First-principles data

compound & space group & case & functional & result \\
\hline
HfPtS$_2$Se$_2$ & Pm & -1% uniaxial strain along [010] & PBE+D3(BJ) & lowest Γ-point phonon frequency excluding acoustic modes (imaginary reported as negative) 76.41 cm⁻¹ \\
B2 IrAl & Pm$\bar{3}$m & at 2.5 GPa & SCAN & near-Fermi-level density of states (DOS, window half-width ≈ 0.2 eV) 0.208 states/eV per atom; mean Fermi velocity ⟨v$_F$⟩ 4.770 10⁵ m/s \\